{"compound": "LiBa2Cu3O6", "space_group": "Fmmm", "system": "(111) surface, ending in half a plane of Cu over O", "method": "r²SCAN", "outward displacement of the outermost Cu atoms relative to the slab centre [Å]": -0.99}
{"compound": "tetragonal AlGa4Fe", "space_group": "No. 140", "system": "(1 0 1) facet, terminated by a half-occupied layer of Ga2Al, with Ga, Fe, Ga, Ga2Al and Ga beneath", "method": "r²SCAN", "E_surf [J m⁻²]": 1.10}
{"compound": "cubic AlCrCo2", "space_group": "No. 225", "system": "(1 1 1) facet, terminated by a half-occupied layer of Al, with Co beneath", "method": "r²SCAN", "m_loc of the uppermost Co sites [Bohr magnetons]": 1.57, "m_loc of the uppermost Cr sites [Bohr magnetons]": 1.90}
{"compound": "trigonal In2Bi4S9", "space_group": "No. 165", "system": "bismuth self-interstitial (Bi_i)", "method": "r2SCAN+rVV10 with HSE06 band edges", "remark": "further charges may be stable", "transition level ε(+/3+) measured from the VBM [eV]": 1.05, "transition level ε(+/3+) measured down from the CBM [eV]": 0.21}
{"compound": "orthorhombic Zr3O3N2", "space_group": "No. 63", "system": "carbon incorporated on the nitrogen sublattice (C_N)", "method": "r2SCAN with HSE06 band edges", "remark": "further charges may be stable", "emission FWHM at 300 K for electron capture in charge state 0 [eV]": 0.54}
{"compound": "hexagonal MgNa6S4", "space_group": "No. 186", "system": "magnesium vacancy (V_Mg), at the chemical potential limit most favorable to the defect", "method": "r2SCAN with HSE06 band edges", "remark": "further charges may be stable", "E_f(q = +4, E_F = E_VBM) [eV]": 0.51, "E_f(q = +3, E_F = E_VBM) [eV]": 0.43, "E_f(q = +2, E_F = E_VBM) [eV]": 0.31, "E_f(q = +1, E_F = E_VBM) [eV]": 1.36, "E_f(q = 0, E_F = E_VBM) [eV]": 2.15, "E_f(q = -1, E_F = E_VBM) [eV]": 3.64}
{"compound": "tetragonal ordered CuIn0.5Al0.5S2", "space_group": "No. 82", "system": "indium vacancy (V_In)", "method": "r2SCAN with HSE06 band edges", "remark": "further charges may be stable", "no. of unpaired e⁻ (charge -1)": 2, "no. of unpaired e⁻ (charge -2)": 1, "no. of unpaired e⁻ (charge -3)": 0.00}
{"compound": "monoclinic HfO2", "space_group": "No. 14", "system": "pair made of fluorine incorporated on the oxygen sublattice and sulfur incorporated on the oxygen sublattice (F_O–S_O)", "method": "HSE", "remark": "F_O–S_O(+7) is lower with its parts further apart; F_O–S_O(+7) may not be converged; a level of F_O–S_O may be missing", "metastable transition level ε(6+/7+) measured from the VBM [eV]": 1.31, "metastable transition level ε(6+/7+) measured down from the CBM [eV]": 4.38}
{"compound": "BaCN2", "space_group": "R-3c", "system": "(10-10) surface, ending in N over Ba", "method": "r²SCAN", "outward displacement of the outermost N atoms relative to the slab centre [Å]": -0.23}
{"compound": "triclinic RbYSeO3Cl2", "space_group": "No. 2", "system": "(0 1 1) facet, Cl-terminated, with O beneath", "method": "r²SCAN", "height of occupied surface states above the valence-band maximum (VBM) [eV]": 0.26, "azimuthally averaged tensile surface stress [N/m]": 0.5}
{"compound": "Cu2CdGeTe2S2", "space_group": "C2", "system": "F on S's site", "method": "r2SCAN with HSE06 band edges", "transition level ε(−/+) measured from the VBM [eV]": 0.63, "transition level ε(−/+) measured down from the CBM [eV]": 0.42}
{"compound": "monoclinic NbBiO4", "space_group": "No. 15", "system": "(1 1 1) facet, O-terminated, with O and BiO2 beneath, from the bulk band edges", "method": "HSE", "ionization potential (IP) [eV]": 8.07}